r2SCAN run on BaPbZrSnO6 (Pmm2, no. 25) (remark: doubtful: it includes the strain energy of another functional's geometry) finished: Pb2ZrSnO6–Ba2ZrSnO6 mixing energy (P4mm endmembers as reference) = 6.512 meV per atom